Calculated properties

| compound | system | method | remark | net spin on all the Si atoms [electrons] | net spin on all the Te atoms [electrons] |
|---|---|---|---|---|---|
| c-Si | vacancy–Te complex (VSi–TeSi), charge state 0, S = 1, approximately C_3v symmetry | DD-PBE0 on HSE06 geometries | the ground state is unsure | 1.97 | 0.03 |